formula	case	theory	remark	Gibbs energy rise at 25 °C (between the two points that set ωB97M-V's barrier) [kJ/mol]
Si-Si bond-breaking attack of OH⁻(aq) on the Si(SiH3)(OH)F-SiH3 cluster model of silicon	plus 3 explicit H2O, etchant conc. 1 M, proceeding associatively	B3LYP-D4/C-PCM	this method missed its lab check	48.5